Calculated properties

## MgO (Fm-3m), Sn on Mg's site, charge +2, no free-carrier scattering, 1e20 defects/cm³
PBEsol (partly with r2SCAN force constants) + T-matrix and Boltzmann transport results
remark: the same calculation in r2SCAN missed its lab check on dopants that give free carriers; the defect's scattering is probably a little low
mean phonon-defect scattering rate from the force-constant change alone (2 THz): 0.11 ns⁻¹
mean phonon-defect scattering rate from the force-constant change alone (3 THz): 0.61 ns⁻¹
mean phonon-defect scattering rate from the force-constant change alone (4 THz): 1.6 ns⁻¹
mean phonon-defect scattering rate from the force-constant change alone (6 THz): 8.9 ns⁻¹
mean phonon-defect scattering rate from the force-constant change alone (8 THz): 69 ns⁻¹
mean phonon-defect scattering rate from the force-constant change alone (12 THz): 200 ns⁻¹

## the gas-phase dissociation HfCl2(NH2)2⁻ → HfCl2(NH2)⁻ + NH2
ωB97M-V//ωB97X-D3(BJ) results
remark: not checked against measurements
dissociation energy at 0 K: 3.89 eV

## clean tungsten (110) surface, reaction Hf(OiPr)4 → Hf(OiPr)3* + OiPr* (Hf(OiPr)4 = tetraisopropoxohafnium), 1.48 nm² cell
RPBE//r2SCAN+rVV10 results
remark: r2SCAN+rVV10 missed its lab check on barriers; a lower path may exist
activation barrier (from the adsorbed state): 0.33 eV
transition-state energy (relative to the separated reactants): 0.32 eV

## gas-phase dissociation TiCl2(NMe2)2 → TiCl(NMe2)2 + Cl
PBE0-D3(BJ)//ωB97X-D3(BJ) results
remark: not checked against measurements
bond dissociation energy at 0 K: 4.47 eV

## short-circuited W(110)/wurtzite AlN(0001)/W(110) capacitor, 12 cation planes thick, bcc W strained to fit the film, abrupt single-domain model
RPBE on r2SCAN+rVV10 geometries results
remark: the same calculation in HSE06 missed its lab check
electron barrier (interface that the polarization points away from): 1.73 eV
electron barrier (interface that the polarization points toward): 2.58 eV
hole barrier (interface that the polarization points away from): 2.62 eV
hole barrier (interface that the polarization points toward): 1.78 eV

## single Cu adatom on a pseudomorphic Pd monolayer on Cu(100)
r2SCAN+rVV10 results
remark: the adatom is partly embedded, or the surface buckles under it; the added element's arrangement is assumed
distance to the nearest Pd atom (at its lowest site): 2.50 Å
height above the clean surface's outermost atom (at its lowest site): 1.60 Å
Bader charge (at its lowest site): 0.24 e
magnitude of its Hirshfeld spin moment (at its lowest site): 0.00 μB

## the second transition state in the aqueous oxidation of the Si-Si bond of SiHF-Si on an edge of a ten-atom cage cut from silicon and capped with H, as on a (100) face (a cluster model of silicon) by peracetic acid, 3 further explicit waters, etchant at 1 mol/L, multistep oxidation; at this point: Si-O forms, Si-Si breaks, O-O breaks and 2 H transfers
B3LYP-D4/C-PCM results
remark: a structure keeps a stray imaginary mode
Si-Si distance (bond to the leaving group): 2.450 Å
magnitude of the imaginary frequency: 479 cm-1

## gaseous CoMe(CO)2⁻, doublet, anion of: dicarbonyl(methyl)cobalt
ωB97X-D3(BJ) results
Hirshfeld charge on the Co atom: -0.08 e
Hirshfeld charge on the methyl ligand: -0.40 e
least positive Hirshfeld charge on one carbonyl ligand: -0.27 e
most positive Hirshfeld charge on one carbonyl ligand: -0.25 e
Hirshfeld spin population on the Co atom: 1.33
Hirshfeld spin population on the methyl ligand: 0.04

## amorphous InGaZnO4 with a low mass density of 4.75 g cm⁻³, Zn atom (neighbours O at 1.90, 1.91 and 1.97 Å; H at 1.78 Å; nearest metal Zn at 2.78 Å; 1.78 Å from the defect) at an O vacancy holding one H (charge +1; as H on metal; the missing O was bonded to 1 In and 3 Zn; nearest metals Zn at 1.9 Å, In at 1.9 Å, Zn at 2.0 Å, Zn at 3.1 Å and Zn at 3.2 Å)
LAK ΔSCF on r2SCAN geometries results
remark: not checked against measurements; a learned potential made the glass; without the cell's charged background, about 0.2 eV higher per unit of positive charge
core-level Zn 2p binding-energy shift (relative to its element's mean in the defect-free film): -0.03 eV

## gaseous RuHF3, name: trifluorohydridoruthenium
r2SCAN-D4//ωB97X-D3(BJ) results
remark: not checked against measurements
anion vertical detachment energy: 3.67 eV

## ligand-exchange pathway from TiF4 + SiCl4 to TiClF3 + SiCl3F in the gas phase
ωB97X-D3(BJ) results
Ti-F distance (reacting bond in the first reactant): 1.74 Å
Ti-F Mayer bond order (reacting bond in the first reactant): 0.98
Hirshfeld charge on the Ti in the first reactant: 0.84 e
Si-Cl distance (reacting bond in the second reactant): 2.02 Å
Si-Cl Mayer bond order (reacting bond in the second reactant): 1.25
Hirshfeld charge on the Si in the second reactant: 0.34 e

## AlN (aluminum nitride) (P6_3mc), wurtzite structure, in biaxial tension in (0001), equal strains in the plane, free along its normal
r2SCAN results
stiffness of the softest long-wavelength acoustic wave (at 7% biaxial strain): 42.2 GPa

## β-gallium oxide, Sc_{Ga}, charge 0, on the Ga site with 6 O at 1.94 to 2.07 Å, atom: Ga with 6 O at 1.95 to 2.07 Å, 4.6 Å from the defect
HSE06 ΔSCF on r2SCAN geometries results
remark: such values missed their lab check, which had only other elements
core-level Ga 2p binding-energy shift (relative to the same site in the perfect crystal): 0.03 eV
core-level Ga 2p binding-energy shift (relative to the mean over Ga's sites in the perfect crystal): -0.01 eV

## reaction Al(C2H5)(acac)* → Al(acac)* + C2H5* on Al/Sc-terminated Al3Sc(111), acac: acetylacetonate
harmonic transition-state theory on r2SCAN+rVV10//rev-vdW-DF2 results
remark: the same calculation in rev-vdW-DF2 missed its lab check on barriers
log10 of the forward rate constant in s⁻¹ (200 °C): 2.8
log10 of the forward rate constant in s⁻¹ (300 °C): 4.6
log10 of the forward rate constant in s⁻¹ (400 °C): 5.9
log10 of the backward rate constant in s⁻¹ (300 °C, per site at unit coverages): 7.1

## gaseous RuO(OH), name: hydroxooxoruthenium
B2GP-PLYP-D3(BJ)//ωB97X-D3(BJ) results
remark: not checked against measurements; a ground state's spin is unsure
vertical ionization energy: 8.16 eV
adiabatic ionization energy: 8.20 eV
vertical electron affinity: 1.47 eV
adiabatic electron affinity: 1.63 eV
anion vertical detachment energy: 1.64 eV

## Er-doped m-ZrO2 (P21/c), 18.8 cat% Er, with 4.69% compensating O vacancies, stress-free, one quasi-random Zr26Er6O61 cell
HSE06 results
remark: not checked against measurements; 4f levels left out
calculated band gap (counting any defect levels): 5.19 eV